Calculated properties

1. clean W(110) versus β-Si3N4(0001) with surface densities of 6.0 nm⁻² OH and 6.0 nm⁻² NH, initial uptake of tetrakis(dimethylamido)hafnium after the inhibitor acetylacetone (enol) (100 Pa; a full layer wherever it stays), precursor supplied at 10 Pa: transition-state theory on rev-vdW-DF2//r2SCAN+rVV10 (no better than guessing on published processes) (remark: this method missed its lab check on sticking probabilities; first steps on ideal surfaces, not a film's selectivity; the slab has a lower form; this approach missed its lab check on selectivity; uptake on W(110) may be too high) log10(rate on W(110) / rate on hydroxylated Si3N4) at 150 °C -23.7, log10(rate on W(110) / rate on hydroxylated Si3N4) at 250 °C -21.2, log10(rate on W(110) / rate on hydroxylated Si3N4) at 350 °C -19.2